Simulation summary

C on N's site in h-BN in P63/mmc (at the measured lattice, charge 0, spin 1/2, about D3h symmetry, nucleus: B with 3 N at 1.44 to 1.45 Å, 3.85 Å from the atom with the most spin, mean of 6 alike) was studied in r2SCAN on HSE06 geometries (remark: in a test radical the isotropic part was over 25% off the all-electron value), where its isotropic ¹¹B hyperfine coupling constant equals -1.87 MHz and its axial part b of the boron-11 hyperfine tensor (where A∥ = a + 2b) equals 0.38 MHz.